formula, space group, system, functional, remark, result
SrCoSi, P4/nmm, -, r2SCAN, -, "near-Fermi-level density of states (DOS, window half-width ≈ 0.4 eV) 0.551 states/eV per atom"
tetragonal Nb1 Ti1, I4/mmm, "neutral niobium-on-titanium antisite defect (next to 6 Nb and 8 Ti), 32-atom supercell, Ti-rich conditions", r2SCAN, -, E_f -0.21 eV
wolframite-type iron vanadate, P2/c, "(001) surface, film 7.1 angstroms in thickness", r2SCAN, not the ground state, maximum atom-resolved spin moment 4.028 μ_B
tetragonal Co4 Fe1 Ni4, I4/mmm, "(001) surface, film 3.5 angstroms in thickness", LDA, doubtful, "near-Fermi-level density of states (DOS, window half-width ≈ 0.2 eV) 1.687 states/eV per atom; spin polarisation of the electronic states near the Fermi level -72.38 %"